| Crystal | Symmetry | System | Method | Remark | Result |
|---|---|---|---|---|---|
| beta-Ga2O3 | C2/m, No. 12 | As_Ga defect, octahedral Ga site, +2 charge state | r2SCAN | - | on-site force constant of As (softest direction) 28.5 eV/Å²; on-site force constant of As (intermediate direction) 32.5 eV/Å²; on-site force constant of As (stiffest direction) 34.5 eV/Å² |
| 3C-SiC | F-43m | As on Si's site, charge +1 | HSE06 | - | on-site force constant of As (in any direction) 29.9 eV/Å² |
| zinc blende BP | - | As_B defect, uncharged | PBEsol | rough, as its electronic state depends on the k-points | on-site force constant of As (softest direction) 17.6 eV/Å²; on-site force constant of As (intermediate direction) 17.6 eV/Å²; on-site force constant of As (stiffest direction) 18.3 eV/Å² |
| wurtzite ZnO | P63mc | As on O's site, neutral, 1 unpaired electron | HSE06 | - | on-site force constant of As (softest direction) 9.0 eV/Å²; on-site force constant of As (intermediate direction) 11.9 eV/Å²; on-site force constant of As (stiffest direction) 13.5 eV/Å² |